Crystal; Symmetry; Case; Theory; Remark; Surface energy [J/m²]
strontium copper manganese telluride (SrCuMnTe3); P21/m, No. 11; (010) surface plane, 4.1 Å thick film; r2SCAN+rVV10; doubtful: it includes the strain energy of another functional's geometry; 0.4
ordered CdS0.5Te0.5; Pmc21, No. 26; (010) surface plane, 15.0 Å thick film; MS1; doubtful: it includes the strain energy of another functional's geometry; 0.2
Heusler HfNi2Al; Fm-3m, No. 225; (110) surface plane, 10.6 Å thick film; vdW-DF-cx; doubtful: it includes the strain energy of another functional's geometry; 2.1
Ga2NP; Cm, No. 8; (010) surface plane, 3.5 Å thick film; DFT-LDA; doubtful: it includes the strain energy of another functional's geometry; 0.8
hafnium zirconium titanium nitride (HfZrTi2N4); R-3m, No. 166; (11-20) surface plane, 6.2 Å thick film; GGA-PBEsol; -; 3.0
Ti3Cu2 intermetallic; I4/mmm, No. 139; (110) surface plane, 4.3 Å thick film; HSE; doubtful: it includes the strain energy of another functional's geometry; 1.8
Mg2LaZn2Sn2 intermetallic; R-3m, No. 166; (11-20) surface plane, 4.7 Å thick film; GGA-PBEsol; -; 0.7
iron cobalt silicide (Fe8Co2Si); C2/m, No. 12; (100) surface plane, 13.7 Å thick film; r²SCAN; -; 2.9
AlGeO3; P-31m, No. 162; (11-20) surface plane, 4.8 Å thick film; DFT-LDA; -; 1.7
Sc3Zr intermetallic; P-6m2, No. 187; (11-20) surface plane, 4.9 Å thick film; HSE; doubtful: it includes the strain energy of another functional's geometry; 1.4
potassium palladium telluride (K2PdTe2); Immm, No. 71; (100) surface plane, 8.0 Å thick film; HSE; doubtful: it includes the strain energy of another functional's geometry; 0.6
strontium magnesium germanide (SrMgGe); Pnma, No. 62; (100) surface plane, 15.5 Å thick film; SCAN; doubtful: it includes the strain energy of another functional's geometry; 1.1
Y2BiSbO8; Cmmm, No. 65; (010) surface plane, 10.8 Å thick film; r²SCAN; -; 0.8
potassium sodium zinc fluoride (K2NaZnF6); Fm-3m, No. 225; (110) surface plane, 11.7 Å thick film; PET-MAD-S 1.6 (machine-learned potential); -; 0.5
YIn6 intermetallic; P4/nbm, No. 125; (100) surface plane, 9.8 Å thick film; HSE; doubtful: it includes the strain energy of another functional's geometry; 0.7
BaLaS2F; P4/nmm; (100) surface, 4.2 Å film; HSE; -; 0.5
MgScZrIr; F-43m; (110) surface, 18.8 Å film; optB86b-vdW; doubtful: it includes the strain energy of another functional's geometry; 1.1
niobium ruthenium telluride (Nb2RuTe4); C2/m, No. 12; (110) surface plane, 3.5 Å thick film; GGA-PBEsol; -; 0.9
HgZn4SeTe4; Cm, No. 8; (010) surface plane, 6.4 Å thick film; GGA-PBEsol; -; 0.3
AgSn intermetallic; I4/m, No. 87; (100) surface plane, 5.3 Å thick film; PET-OMat-S (machine-learned potential); -; 0.4
ruthenium antimonide (RuSb); Pnma, No. 62; (010) surface plane, 9.5 Å thick film; GGA-PBEsol; -; 1.7
YTi2Co2; I4/mmm; (100) surface, 8.2 Å film; BEEF-vdW; doubtful: it includes the strain energy of another functional's geometry; 1.9
Mg3Sc4Ru intermetallic; P4/mmm, No. 123; (110) surface plane, 9.1 Å thick film; GGA-PBEsol; -; 1.3
CrAs2; Cmc21; (010) surface, 22.7 Å film; BLYP+U; doubtful: it includes the strain energy of another functional's geometry; 0.2
CoPt intermetallic; P4/nmm, No. 129; (001) surface plane, 14.4 Å thick film; MACE-MPA-0 (machine-learned potential); -; 1.5
CoPt2Al4 intermetallic; R-3m, No. 166; (0001) surface plane, 13.5 Å thick film; PET-MAD-S 1.6 (machine-learned potential); -; 1.5
zirconium gallium tin carbide (Zr4GaSnC2); P-6m2, No. 187; (11-20) surface plane, 8.3 Å thick film; r²SCAN; -; 2.0
AuAl8; I4/mmm; (001) surface, 6.0 Å film; DFT-LDA; doubtful: it includes the strain energy of another functional's geometry; 1.1
Ga3AlP3As; Pmm2, No. 25; (010) surface plane, 9.7 Å thick film; WC; doubtful: it includes the strain energy of another functional's geometry; 0.9
ScAu4 intermetallic; I4/m, No. 87; (001) surface plane, 6.0 Å thick film; PET-OMat-S (machine-learned potential); -; 1.2
V5GaAl2; I4/mmm; (100) surface, 3.7 Å film; PET-OMat-S (machine-learned potential); -; 1.8
PdAuAg4 intermetallic; C2/m, No. 12; (100) surface plane, 17.0 Å thick film; GGA-PBEsol; -; 1.2